Task: estimate the r2SCAN result for IrPS in P2₁3, no. 198 (+1.2% axial strain in the [001] direction).
Answer: energy relative to the unstrained structure 2.899 meV per atom and tension-positive uniaxial stress 5.044 GPa

Q: What does GFN1-xTB (tight binding) give for In5Al2P4As3 in R3m (+0.8% biaxial strain in the (0001) plane)?
A: The energy relative to the unstrained structure is 1.092 meV per atom and the average in-plane stress (tensile positive) is 0.843 GPa.